| Compound | Symmetry | Theory | Atomic volume [A^3/atom] |
|---|---|---|---|
| Sr2MgGa3Ge4 | P-4m2 | DFT-r2SCAN | 22 |
| C15H7N3S2 | P21/m | r2SCAN+rVV10 | 12 |
| cubic AlAuSr | P213 | DFT-r2SCAN | 27 |
| monoclinic Ca2Rh2Tl3 | C2/m | DFT-r2SCAN | 23 |